Simulation summary

| Formula | Symmetry | System | Functional | Remark | Result |
|---|---|---|---|---|---|
| 2H-molybdenum(IV) sulfide | - | Gd_Mo defect | DD-RSH-CAM | not converged with the cell's size; this method missed its lab check; 4f levels left out | transition level below conduction band (-1/-2) 0.53 eV |
| monoclinic ZrO2 | P21/c | interstitial Ti | hybrid DFT (HSE06) | a lower state may be missing; less sure for a partly filled d or f shell; a charge may not be stable; the host's gap may be too narrow; this method missed its lab check | transition level below conduction band (-1/-2) 0.16 eV |
| free-standing ML h-BN containing the Si_B–H adatom complex | - | - | dielectric-dependent range-separated hybrid r2SCAN | the conduction band edge is a weakly bound state; a charge is only barely stable; such values missed their lab check | transition level below conduction band (+1/0) 7.67 eV |
| O_i in a-In-Ga-O (In:Ga = 1:5) | - | site hosting a peroxo group at defect charge 0, one O having Ga neighbors at 1.97 and 2.01 Å, its partner Ga at 1.95 Å and In at 2.23 Å | HISS | a learned potential made the glass; not checked against measurements, and a related check on crystals missed; a single hole may be bound too weakly; one site in one model | transition level below conduction band (-1/-2) 2.21 eV; transition level above valence band (-1/-2) 1.97 eV |
| O_i in a-In-Ga-O (In:Ga = 3:1) | - | site hosting a peroxo group at defect charge 0, one O having In neighbors at 2.11 and 2.13 Å, its partner In at 2.12 Å and Ga at 2.14 Å | DFT (r2SCAN) | a learned potential made the glass; not checked against measurements, and a related check on crystals missed; a single hole may be bound too weakly; one site in one model; includes a lasting rearrangement of the glass | transition level below conduction band (0/-1) 0.74 eV; transition level below conduction band (-1/-2) 0.67 eV; transition level above valence band (0/-1) 0.55 eV; transition level above valence band (-1/-2) 0.63 eV |
| orthorhombic germanium(II) selenide | - | Ru_Ge defect | DD-RSH-CAM | less sure for a partly filled d or f shell; a charge may not be stable | transition level below conduction band (0/-1) 0.27 eV; transition level below conduction band (-1/-2) 0.13 eV |
| F on O's site in amorphous InGaZnO4 of low density (5.24 g/cm³) | - | at an O site originally bonded to Zn at 1.99 Å, Zn at 2.00 Å, In at 2.05 Å, In at 2.16 Å | hybrid DFT (HSE06) | a learned potential made the glass; not checked against measurements; one site in one model; one of its charges may have a lower form; the ion has left its site, so it's more like an interstitial near a neutral vacancy; includes a lasting rearrangement of the glass | transition level below conduction band (+1/-1) -0.52 eV |
| interstitial H in amorphous In2O3 (in cells of 150 atoms) | - | 150-atom sample no. 2 | DFT (r2SCAN) | a learned potential made the glass; not checked against measurements; the RPA puts such levels lower in energy; the trap may ionise in a larger cell | transition level below conduction band (+1/-1, between each charge's most stable site) -1.49 eV |
| V_O in a-Sn-Zn-O (Sn:Zn = 1:1) | - | mean of 3 O sites, each with 1 Sn + 2 Zn nearest neighbours | hybrid DFT (HSE06) | a learned potential made the glass; not checked against measurements; the RPA puts such levels lower in energy; some of its traps are shallow in r2SCAN, and may ionise in a larger cell | transition level below conduction band (+2/0) -0.11 eV; transition level below conduction band (+2/0, after any downhill hop at each charge) -0.22 eV; transition level below conduction band (+2/0, with both charges kept at one site) -0.08 eV |
| interstitial O in amorphous In-Ga-Zn-O with an In:Ga:Zn atomic ratio of 1:3:6 | - | where at net charge 0 the defect is a peroxide dumbbell, its two O ends bound to Zn at 1.92/1.95/2.24 Å and 1.98/2.10 Å respectively | DD-PBE0 | a learned potential made the glass; not checked against measurements, and a related check on crystals missed; one site in one model; includes a lasting rearrangement of the glass | transition level below conduction band (0/-2) 1.88 eV; transition level above valence band (0/-2) 2.06 eV |
| interstitial O in amorphous In-Zn oxide (In:Zn = 1:1) | - | at a site where it rests at charge 0 as a peroxide ion, with O bonded to Zn at 1.99 Å, Zn at 2.16 Å, In at 2.21 Å, and O bonded to Zn at 2.12 Å, Zn at 2.19 Å, In at 2.30 Å | DD-PBE0 | a learned potential made the glass; not checked against measurements, and a related check on crystals missed; one site in one model; includes a lasting rearrangement of the glass | transition level below conduction band (0/-2) 0.96 eV |
| O_i in a-Ga-Zn-O (Ga:Zn = 1:1) | - | avg. over sites | HSE06 (relaxed in HSE06) | a learned potential made the glass; not checked against measurements, and a related check on crystals missed; the RPA puts such levels lower in energy | transition level below conduction band (0/-2) 1.46 eV |
| O-site Cl in amorphous Ga-Zn mixed oxide ([Ga]:[Zn] = 2:1) | - | O site coordinated by two Ga (1.94, 2.13 Å) and two Zn (1.97, 1.98 Å) in the pristine host | DD-PBE0 | a learned potential made the glass; not checked against measurements; one site in one model | transition level below conduction band (+1/-1) 0.31 eV |
| substitutional nitrogen impurity (N_O) in amorphous In-Ga-Zn-O of composition In:Ga:Zn = 2:1:3 | - | O site, pre-substitution d(O–Ga) = 1.86 Å, d(O–Zn) = 1.95 Å, d(O–Ga) = 1.95 Å | hybrid DFT (HSE06) | a learned potential made the glass; not checked against measurements, and a related check on crystals missed; a single hole may be bound too weakly; one site in one model | transition level below conduction band (+1/0) -0.03 eV; transition level above valence band (+1/0) 2.24 eV |
| interstitial O in amorphous In-Ga-Zn-O with an In:Ga:Zn atomic ratio of 3:1:2 | - | site hosting a peroxide anion at net defect charge 0, cation–O distances 1.86 Å (Ga) and 2.27 Å (In) for one atom, 2.02 Å (Zn) and 2.32 Å (In) for the other | hybrid DFT (HSE06) | a learned potential made the glass; not checked against measurements, and a related check on crystals missed; a single hole may be bound too weakly; one site in one model | transition level below conduction band (0/-1) 0.06 eV; transition level below conduction band (-1/-2) 1.11 eV; transition level above valence band (-1/-2) 1.20 eV |